Computed values

## MgSc2N (P63/mmc), (11-20) surface, 4.8 Å film
r2SCAN+D3(BJ)-ATM results
density of states within about 0.2 eV of the Fermi energy: 1.108 states/eV per atom

## ZrPdSb (Pnma), (001) surface, 7.9 Å film
GGA-PBEsol results
density of states within about 0.2 eV of the Fermi energy: 0.747 states/eV per atom

## wurtzite cuprous hydride, (11-20)-oriented surface, 4.2 Å thick layer
LDA results
ionization potential (IP): 4.92 eV

## cubic AlPdIrZr (#216), (110)-oriented surface, 6.7 Å thick layer
PET-OMat-S (machine-learned potential) results
specific surface energy: 1.37 J/m²